rhombohedral Ru2Pt3 [No. 166], (0001)-plane biaxial strain: +2.4% / r²SCAN (remark: without LO-TO splitting) / maximum zone-center phonon frequency (no LO-TO splitting) 259 cm^-1
rhombohedral NbAgCo3Ni [No. 160] / GGA-PBEsol / formation energy -0.05 eV per atom
tetragonal Co2WSi3 [No. 115] / HISS+SOC / calculated electronic band gap 0.66 eV
tetragonal MgAg2Sn [No. 123] / GGA-PBEsol / c33 110.2 GPa / c44 22.51 GPa / unscreened plasma energy averaged over polarisation directions 7.760 eV / ωp (basal plane) 7.494 eV / Drude ħω_p (c-axis component) 8.265 eV / direction-averaged ρλ 10.32 10⁻¹⁶ Ω m²
trigonal K2LiIrH6 [No. 164] / PBEsol0+SOC / volume 13.7 Å^3/atom
rhombohedral ZnReO3 [No. 148], using the ZnMnO3 cell parameters / r²SCAN (remark: without LO-TO splitting) / maximum zone-center phonon frequency (no LO-TO splitting) 831 cm^-1
tetragonal Zn5Ag [No. 123] / GGA-PBEsol / volume 14.5 Å^3/atom
tetragonal PbSi6C7 [No. 119] / MGGAC / electron effective mass 0.34 mₑ
TaZrN2 [Pmc21] / optB88-vdW (remark: doubtful: it includes the strain energy of another functional's geometry) / formation energy -1.22 eV per atom
TlPd5As [P4/mmm] / HSE / calculated electronic band gap 0.00 eV
orthorhombic CsKAu2F8 [No. 44] / PET-MAD-S 1.6 (machine-learned potential) / formation energy -1.95 eV per atom
cubic tricesium arsenide [No. 225] / r²SCAN / calculated smallest direct gap 1.471 eV
orthorhombic RbVTe3 [No. 20], using the CsVTe3 cell parameters / TM (remark: doubtful) / near-Fermi-level density of states (DOS, window half-width ≈ 0.2 eV) 0.288 states/eV per atom
In2Ga2AlAs5 [R3m] / HSE / calculated smallest direct gap 0.741 eV
orthorhombic Hf2CuGa [No. 38] / N12 / calculated electronic band gap 0.00 eV
trigonal Sn5C [No. 156] / vdW-DF2 / volume 33.0 Å^3/atom